DFT results

| crystal | symmetry | case | method | remark | result |
|---|---|---|---|---|---|
| Fe<sub>7</sub>PtNi<sub>6</sub> | No. 123 | - | MACE-MPA-0 (machine-learned potential) | - | isotropic shear modulus μ (Hill approximation) 81.69 GPa; Hill Young's modulus E<sub>H</sub> 212.6 GPa; second-order elastic constant C<sub>11</sub> 309.3 GPa; second-order elastic constant C<sub>12</sub> 69.99 GPa; second-order elastic constant C<sub>13</sub> 144.2 GPa; second-order elastic constant C<sub>33</sub> 272.1 GPa |
| ZrCo<sub>4</sub>Cu | No. 216 | Cd<sub>Cu</sub> center, site fraction 1/4 | DFT-PBEsol | - | DOS within ~0.4 eV of E<sub>F</sub> 1.224 states/eV per atom; spin polarisation in the vicinity of the Fermi level -53.16 %; total magnetization of the cell 15.44 μ_B; maximum spin magnetic moment on a single atom 1.116 μ_B |
| WIr | P4/mmm | (110) surface, 5.8 Å film | DFT-r2SCAN | - | specific surface energy 3.7 J/m^2 |
| tantalum ditelluride | - | Bi<sub>Ta</sub> center in a sheet, site fraction 1/12 | DFT-r2SCAN | - | calculated energy gap between occupied and unoccupied states 0.000 eV |
| AlGaTeSe<sub>4</sub> | No. 82 | - | PBEsol+D3(BJ) | - | ΔE<sub>f</sub> -0.5 eV/atom |
| Zr<sub>3</sub>Pd<sub>2</sub>Zn<sub>7</sub> | No. 12 | Y<sub>Zr</sub> center (15-fold site), site fraction 1/9 | DFT-r2SCAN | - | DOS within ~0.4 eV of E<sub>F</sub> 0.735 states/eV per atom |
| Ca<sub>3</sub>RhCu | No. 59 | (001) slab, 19.4 Å slab | r2SCAN+SOC | - | specific surface energy 0.7 J/m^2 |
| ScIrAl2 | Cmcm | (001) surface, 3.5 Å film | TM | doubtful: it includes the strain energy of another functional's geometry | specific surface energy 2.1 J/m^2 |
| Na<sub>2</sub>PbMnCl<sub>6</sub> | No. 146 | Cl<sub>i</sub>[0] center, calculated in a cell of 30 atoms | DFT-r2SCAN | - | total magnetization of the cell 14 μ_B; maximum spin magnetic moment on a single atom 4.539 μ_B |
| Ni<sub>2</sub>ZnAl<sub>2</sub> | No. 127 | - | DFT-r2SCAN | - | lattice constant a 6.661 Å; lattice parameter c 2.869 Å |
| TiRhP | No. 189 | (10-10) slab, 16.2 Å slab | DFT-r2SCAN | - | E<sub>vac</sub> − E<sub>F</sub> 3.7 eV |
| Ag<sub>4</sub>Fe<sub>2</sub>Sn<sub>2</sub>Se<sub>7</sub>S | No. 6 | - | DFT-HSE06 | not the ground state | calculated VBM–CBM gap 0.6 eV |